Computed values

r2SCAN+rVV10 run on single K atom on freestanding 1H-WS₂ monolayer with one S vacancy in the top S layer, at the top of the penetration barrier finished: energy penalty for distorting the sheet = 7.87 eV